InAl3P4 (space group P-43m), interstitial Mo, an ordered alloy; r2SCAN with HSE06 band edges (remark: a lower state may be missing; a further charge may be stable); lowest stable charge state q 0.00 e